Simulation summary

According to r²SCAN-D4//PBE0-D3(BJ), the gas-phase reaction YBr3 + NH3 → YBr2(NH2) + HBr (remark: not checked against measurements) has a 298 K reaction enthalpy of 111.2 kJ/mol.
At the CCSD(T)//ωB97X-D3(BJ) level, the gas-phase insertion TiBr4 + SiF2 → Ti(SiBrF2)Br3 (remark: the same calculation in ωB97M-V missed its lab check on transition metals' reaction enthalpies) shows a ΔH<sub>r</sub>(T = 298 K) of -55.9 kJ/mol.